cubic TiVWMn(110) [#216], 4.2-Å-thick slab
functional: r²SCAN
mean nearest-neighbour (NN) spacing: 2.413 Å
separation of the film's two opposite outermost atomic planes: 2.339 Å
minimum atomic pair distance r_min: 2.363 Å

orthorhombic Mg4La2IrRh(010) [#38], 10.4-Å-thick slab
functional: r²SCAN
mean nearest-neighbour (NN) spacing: 2.710 Å
separation of the film's two opposite outermost atomic planes: 8.522 Å
minimum atomic pair distance r_min: 2.390 Å

rhombohedral NiI3 [#148], sheet, 2-layer
functional: r2SCAN+D3(BJ)
mean nearest-neighbour (NN) spacing: 2.643 Å
vertical height h between the lowest and highest atoms: 9.688 Å
mean interlayer spacing ⟨d⟩: 6.596 Å

β-PtO2(110) [#58], 9.5-Å-thick slab
functional: r²SCAN
mean nearest-neighbour (NN) spacing: 1.996 Å
separation of the film's two opposite outermost atomic planes: 8.891 Å
minimum atomic pair distance r_min: 1.986 Å

hexagonal Ta2RuAl3(10-10) [#194], 4.4-Å-thick slab
functional: r²SCAN
mean nearest-neighbour (NN) spacing: 2.492 Å
separation of the film's two opposite outermost atomic planes: 2.927 Å
minimum atomic pair distance r_min: 2.475 Å

tetragonal SrZn2Ge2(100) [#129], 6.5-Å-thick slab
functional: r²SCAN
mean nearest-neighbour (NN) spacing: 2.696 Å
separation of the film's two opposite outermost atomic planes: 4.688 Å
minimum atomic pair distance r_min: 2.472 Å

rhombohedral KAcSeTe(11-20) [#160], 9.3-Å-thick slab
functional: HSE06
mean nearest-neighbour (NN) spacing: 3.121 Å
separation of the film's two opposite outermost atomic planes: 7.438 Å
minimum atomic pair distance r_min: 2.953 Å

monoclinic BeTlCl3(110) [#12], 13.6-Å-thick slab
functional: HSE06
mean nearest-neighbour (NN) spacing: 2.236 Å
separation of the film's two opposite outermost atomic planes: 12.29 Å
minimum atomic pair distance r_min: 1.945 Å

tetragonal Y5Cu4Al(110) [#123], 9.7-Å-thick slab
functional: r²SCAN
mean nearest-neighbour (NN) spacing: 2.849 Å
separation of the film's two opposite outermost atomic planes: 7.593 Å
minimum atomic pair distance r_min: 2.794 Å

imiterite (Ag2HgS2) [P21/c], (010) surface, 3.9 Å film
functional: HSE06
mean nearest-neighbour (NN) spacing: 2.420 Å
separation of the film's two opposite outermost atomic planes: 2.254 Å
minimum atomic pair distance r_min: 2.359 Å

monoclinic IrAsTe(001) [#14], 9.3-Å-thick slab
functional: r²SCAN
mean nearest-neighbour (NN) spacing: 2.467 Å
separation of the film's two opposite outermost atomic planes: 7.444 Å
minimum atomic pair distance r_min: 2.365 Å

trigonal HgZn2S3(11-20) [#156], 5.8-Å-thick slab
functional: HSE06
mean nearest-neighbour (NN) spacing: 2.321 Å
separation of the film's two opposite outermost atomic planes: 4.516 Å
minimum atomic pair distance r_min: 2.263 Å

orthorhombic BaScAuTe3(110) [#63], 4.2-Å-thick slab
functional: PBEsol
mean nearest-neighbour (NN) spacing: 2.791 Å
separation of the film's two opposite outermost atomic planes: 2.874 Å
minimum atomic pair distance r_min: 2.627 Å

tetragonal BeAg2SnS4(100) [#121], 5.2-Å-thick slab
functional: HSE06
mean nearest-neighbour (NN) spacing: 2.262 Å
separation of the film's two opposite outermost atomic planes: 4.638 Å
minimum atomic pair distance r_min: 2.129 Å

InGaSSe [P2/m], (100) surface, 18.9 Å film
functional: PBEsol
mean nearest-neighbour (NN) spacing: 2.440 Å
separation of the film's two opposite outermost atomic planes: 18.66 Å
minimum atomic pair distance r_min: 2.364 Å

monoclinic RbSb2(110) [#12], 4.0-Å-thick slab
functional: PBEsol
mean nearest-neighbour (NN) spacing: 3.005 Å
separation of the film's two opposite outermost atomic planes: 2.892 Å
minimum atomic pair distance r_min: 2.749 Å

CrPdP, (10-10) film, around 11 angstroms thick, outermost chromium swapped out for tungsten
functional: PBEsol
mean nearest-neighbour (NN) spacing: 2.357 Å
vertical height h between the lowest and highest atoms: 9.288 Å
separation between a replacement atom and the closest atom in the rest of the thin film: 2.358 Å

Zr4CoPt [P4/mcc], (110) surface, 9.1 Å film
functional: r²SCAN
mean nearest-neighbour (NN) spacing: 2.645 Å
separation of the film's two opposite outermost atomic planes: 8.322 Å
minimum atomic pair distance r_min: 2.414 Å

tetragonal TaW4(100) [#87], 7.1-Å-thick slab
functional: r²SCAN
mean nearest-neighbour (NN) spacing: 2.652 Å
separation of the film's two opposite outermost atomic planes: 5.895 Å
minimum atomic pair distance r_min: 2.581 Å

Ag4Zn5, (100) film, about 8 Å thick ({110} on the underlying cubic axes), with Cu for the outermost Ag
functional: PBEsol
mean nearest-neighbour (NN) spacing: 2.615 Å
vertical height h between the lowest and highest atoms: 6.488 Å
separation between a replacement atom and the closest atom in the rest of the thin film: 2.623 Å

TiTa5 [P21/m], (010) surface, 9.2 Å film
functional: r²SCAN
mean nearest-neighbour (NN) spacing: 2.746 Å
separation of the film's two opposite outermost atomic planes: 6.799 Å
minimum atomic pair distance r_min: 2.733 Å

tetragonal ordered HgSe0.5Te0.5(110) [#122], 4.5-Å-thick slab
functional: r²SCAN
mean nearest-neighbour (NN) spacing: 2.650 Å
separation of the film's two opposite outermost atomic planes: 2.980 Å
minimum atomic pair distance r_min: 2.597 Å

Pd8Au3, (100) film, ~8 Å thick ({510} of the parent cubic lattice), outermost Pd replaced by Pt
functional: PBEsol
mean nearest-neighbour (NN) spacing: 2.701 Å
vertical height h between the lowest and highest atoms: 7.650 Å
separation between a replacement atom and the closest atom in the rest of the thin film: 2.619 Å

V4ZnC2S [P-6m2], (11-20) surface, 4.5 Å film
functional: r²SCAN
mean nearest-neighbour (NN) spacing: 2.081 Å
separation of the film's two opposite outermost atomic planes: 4.784 Å
minimum atomic pair distance r_min: 1.966 Å